formula, space group, system, functional, calculated band gap [eV]
hexagonal Sc3In, P6_3/mmc, at the lattice parameters of Ti3In, OFR2, 0.0